{"compound": "LaInTe₂", "space_group": "R3m", "system": "-2% uniaxial strain parallel to [112̄0]", "method": "r2SCAN", "lattice constant c [Å]": 24.87, "density [g/cm³]": 5.577, "mean distance to the nearest neighbour [Å]": 3.272, "shortest distance from Te to its first shell of neighbours [Å]": 3.213, "longest distance from Te to its first shell of neighbours [Å]": 3.607, "mean transverse strain [%]": 0.592}
{"compound": "MgOF", "space_group": "C2/m", "method": "vdW-DF-cx", "volume [Å³ per atom]": 10.2}
{"compound": "Rb₂PBr₅", "space_group": "I4mm", "method": "BLYP+D3(BJ)", "lowest optical phonon at the zone centre (negative if imaginary) [cm⁻¹]": 21.73}
{"compound": "ordered TaSi₁.₅Ge₀.₅C₂", "space_group": "I4̄m2", "method": "MACE-MPA-0 (machine-learned potential)", "volume [Å³ per atom]": 13.4}
{"compound": "HfMoS₃Te", "space_group": "P3m1", "method": "PBEsol+DMFT", "largest lasting moment of a d shell in the paramagnet [μB]": 0.079, "largest instantaneous moment of a d shell [μB]": 1.750, "mass enhancement of the quasiparticles": 1.024}
{"compound": "Hf4TiS6Se4", "space_group": "P3m1", "system": "-0.5% uniaxial strain along [1-100]", "method": "rVV10", "lowest optical phonon at the zone centre (negative if imaginary) [cm⁻¹]": -56.25}
{"compound": "InAl₂N₃", "space_group": "I4̄m2", "method": "ωB97X", "theoretical smallest direct gap [eV]": 8.088}
{"compound": "RbIn₄I₅", "space_group": "I4/m", "system": "+2.25% equibiaxial strain in (001)", "method": "r2SCAN", "lowest optical phonon at the zone centre (negative if imaginary) [cm⁻¹]": 14.97}
{"compound": "Hf₂NiGa₃", "space_group": "R3̄m", "method": "optPBE-vdW", "density of states within about 0.4 eV of the Fermi level [states/eV per atom]": 0.758}
{"compound": "ZrPdAgSn", "space_group": "F4̄3m", "method": "PBEsol", "lowest optical phonon at the zone centre (negative if imaginary) [cm⁻¹]": 96.74}
{"compound": "BaB₂ZrO₆", "space_group": "R3̄", "method": "HSE06", "theoretical band gap [eV]": 6.08}
{"compound": "CaY₃", "space_group": "P6̄m2", "method": "r2SCAN", "formation energy [eV per atom]": 0.05}
{"compound": "PdCu₄Sb", "space_group": "F4̄3m", "system": "8 GPa", "method": "OFR2", "volume [Å³ per atom]": 13.0}
{"compound": "CdZn3Se2STe", "space_group": "Cm", "method": "rev-vdW-DF2", "formation energy [eV per atom]": -0.61}
{"compound": "YScAlN₃", "space_group": "P3m1", "system": "+2.4% strain along the [11̄00] axis, no transverse cell relaxation", "method": "PET-OMAD-S (machine-learned potential)", "energy relative to the unstrained cell [meV/atom]": 6.970, "uniaxial stress, positive in tension [GPa]": 8.065}
{"compound": "ordered Ba₀.₅Sr₀.₅MoO₄", "space_group": "Pm", "method": "LDA", "remark": "doubtful: it includes the strain energy of another functional's geometry", "energy of mixing from BaMoO4 and SrMoO4 in the P21/m structure [meV/atom]": 13.40}
{"compound": "YAgCuIn", "space_group": "F4̄3m", "method": "SCAN", "formation energy [eV per atom]": -0.41}
{"compound": "ordered Ga₀.₅Al₀.₅BSb₂", "space_group": "Amm2", "method": "r2SCAN", "remark": "without LO-TO splitting", "highest zone-center phonon [cm⁻¹]": 528}
{"compound": "ZrZn₂Si", "space_group": "P4/mmm", "system": "in the TiZn₂Si lattice", "method": "PBEsol", "resistivity from phonons at 300 K (in the basal plane) [μΩ cm]": 5.344, "resistivity from phonons at 300 K (along c) [μΩ cm]": 8.718, "electron-phonon coupling constant λ": 0.198, "electrons' mean free path at 300 K [nm]": 21.85}
{"compound": "pyrite-type MgO₂", "system": "biaxially strained by -3% in the (001) plane, cell otherwise fixed", "method": "AM05", "energy relative to the unstrained cell [meV/atom]": 18.69, "mean in-plane stress, positive in tension [GPa]": -11.11}
{"compound": "ordered Ta₁.₇₅Nb₀.₂₅Pt", "space_group": "I4mm", "method": "optB88-vdW", "remark": "doubtful: it includes the strain energy of another functional's geometry", "energy of mixing from Nb2Pt and Ta2Pt in the P4/nmm structure [meV/atom]": -6.271}
{"compound": "CaYB₂O₆", "space_group": "R3̄", "method": "PBEsol", "elastic constant C44 [GPa]": 41.46, "Poisson's ratio (Hill average)": 0.330, "longitudinal speed of sound in a polycrystal [km/s]": 6.705, "transverse speed of sound in a polycrystal [km/s]": 3.377, "elastic Debye temperature [K]": 490.5}
{"compound": "Pb₅C₂Ge₃", "space_group": "Cm", "method": "PET-OMat-S (machine-learned potential)", "remark": "without LO-TO splitting", "highest zone-center phonon [cm⁻¹]": 432}
{"compound": "YRh₂Sn", "space_group": "I4/mmm", "method": "PBEsol", "formation energy [eV per atom]": -0.80}